Simulation summary

compound; system; method; remark; harmonic wavenumber [cm-1]
a-SiO2 surface at a coverage of 4.1 OH/nm²; "band of the Si-O stretch of OH bonded to Si (the lower in wavenumber of 2 such; one mode per cell) at the reacting site after the step O-H* + Hf(NEtMe)4 → O-Hf(NEtMe)3* + HNEtMe, A_cell = 1.5 nm²"; rev-vdW-DF2; "such values missed their lab check in r2SCAN+rVV10; one small patch, and a learned potential made the glass; the product may have lower forms"; 902